Calculated properties

PBEsol ΔSCF on r2SCAN geometries gives C on O's site in HfZrO4 (Pc) (polar orthorhombic phase, Hf and Zr in alternate (001) planes, charge -2, on the O site with 2 Hf at 2.12 to 2.24 Å and 2 Zr at 2.15 to 2.26 Å, atom: Zr with 1 C at 2.10 Å and 6 O at 2.11 to 2.32 Å, 2.1 Å from the defect) (remark: such values missed their lab check, which had only other elements) a core-level Zr 3d binding-energy shift (relative to the perfect crystal) of -1.51 eV.